DFT results

At the HSE06 + SOC level, hole-type charge carriers in B1 YAs shows a maximum S²σ/τ at 300 K of 2.3 ×10¹⁰ W/(m K² s), a maximum S²σ/τ at 600 K of 8.5 ×10¹⁰ W/(m K² s) and a maximum S²σ/τ at 900 K of 16 ×10¹⁰ W/(m K² s).